bare (100) face of TiN, surface N atom (bonded to 5 Ti, and to Si of the adsorbate; 0.2 Å above the adsorbate-free surface's top heavy atom) beside reacted SiH3Cl (split into SiH3 (on N and Ti) and Cl (on Ti)), surface coverage 0.86 nm⁻² by r²SCAN+rVV10 (remark: other products may be lower) => smallest bonded N–Ti distance 2.24 Å, N-Ti bond length (max) 2.28 Å, N–Si bond length to the adsorbate 1.74 Å